Computed values

CdPb4S5 (space group I4/mmm) (+2% uniaxial strain along [100]) was studied in PET-OMAD-S (machine-learned potential), where its elastic strain energy equals 1.500 meV per atom and its uniaxial normal stress (compression negative) equals 0.992 GPa.
Pb2STe (space group R3m) (+1% biaxial strain in the (0001) plane, other dimensions held) was studied in PBEsol, where its elastic strain energy equals 1.999 meV per atom and its average in-plane stress (σ_xx + σ_yy)/2 (tensile > 0) equals 1.111 GPa.
TaRu2In (space group Fm-3m) (+6.75% shear strain between [110] and [001]) was studied in PBEsol, where its elastic strain energy equals 27.85 meV per atom and its shear stress τ equals 8.547 GPa.
CaInF6 (space group Fm-3m) (+3% biaxial strain in the (001) plane, other dimensions held) was studied in PBEsol, where its elastic strain energy equals 13.61 meV per atom and its average in-plane stress (σ_xx + σ_yy)/2 (tensile > 0) equals 3.337 GPa.
Ag4In4Se5S3 (space group P1, No. 1) (+2% biaxial strain in the (001) plane) was studied in PBEsol, where its elastic strain energy equals 4.643 meV per atom and its average in-plane stress (σ_xx + σ_yy)/2 (tensile > 0) equals 1.476 GPa.
ordered HgS0.25Te0.75 (space group P-43m, No. 215) (-1.5% biaxial strain in the (001) plane) was studied in GAM, where its elastic strain energy equals 1.823 meV per atom and its average in-plane stress (σ_xx + σ_yy)/2 (tensile > 0) equals -0.496 GPa.
GeAs4STe6 (space group P-3m1, No. 164) (+1.5% biaxial strain in the (0001) plane) was studied in rev-vdW-DF2, where its elastic strain energy equals 3.196 meV per atom and its average in-plane stress (σ_xx + σ_yy)/2 (tensile > 0) equals 1.266 GPa.
Within r2SCAN, Cd2AuZn3 (space group R-3m) (+2% biaxial strain in the (0001) plane, other dimensions held) (remark: doubtful) is found to have an elastic strain energy of 6.493 meV per atom.